The reaction PH2* → PH* + H* (decomposition of an adsorbed fragment; the group's H moves to a surface Si atom that is three or more bonds from its site, and its P atom bonds to a surface Si atom that is bonded to its site) at neighbouring atoms of two dimers in one row (Si-PH2 and Si-H) on otherwise unpassivated Si(001)-(2×1) (2.36 nm² slab cell) was studied in transition-state theory on RPBE//r2SCAN+rVV10 (remark: r2SCAN+rVV10 missed its lab check on barriers; a state with two lone dangling bonds may have a lower, spin-polarized form; the reference surface isn't in its lowest form), where its log10 of the rate constant in s⁻¹ at 400 °C equals 7.1, its log10 of the rate constant in s⁻¹ at 600 °C equals 8.2, its log10 of the rate constant in s⁻¹ at 800 °C equals 8.9 and its log10 of the rate constant in s⁻¹ at 1000 °C equals 9.4.
The reaction AsH3(g) → AsH2* + H* (dissociative adsorption) at the two atoms of one dimer (bare Ge and bare Ge) on clean Ge-terminated Si(001)-(2×1) (2.36 nm² slab cell) was studied in transition-state theory on r2SCAN+rVV10 (remark: this method missed its lab check on barriers), where its lg(k/s⁻¹), adsorbed state → TS, at 800 °C equals 9.3 and its lg(k/s⁻¹), adsorbed state → TS, at 1000 °C equals 9.8.
Within transition-state theory on rev-vdW-DF2//r2SCAN+rVV10, the etch step HBr(g) → Br (on 1 Si) + H (on 1 N) (HBr splitting its H-Br bond, starting over Si and N) on bare β-Si3N4(10-10) (1.32 nm² cell) (remark: not checked against measurements) is found to have a log₁₀[k(25 °C)/s⁻¹] for reaction from the adsorbed complex of 9.1, a log₁₀[k(250 °C)/s⁻¹] for reaction from the adsorbed complex of 10.5 and a log₁₀[k(600 °C)/s⁻¹] for reaction from the adsorbed complex of 11.3.
Within transition-state theory on HSE06-D3(BJ)//r2SCAN+rVV10, the reaction C-H* + MoO2Cl2 → C-MoO2Cl* + HCl (ligand exchange on a hydrogen-ended surface) on diamond(111), with one H on each top C atom (0.88 nm² slab cell) (remark: not checked against measurements; its electronic state is in doubt) is found to have a lg(k/s⁻¹), adsorbed state → TS, at 100 °C of -33.9, a lg(k/s⁻¹), adsorbed state → TS, at 200 °C of -24.0, a lg(k/s⁻¹), adsorbed state → TS, at 300 °C of -17.6 and a lg(k/s⁻¹), adsorbed state → TS, at 400 °C of -13.0.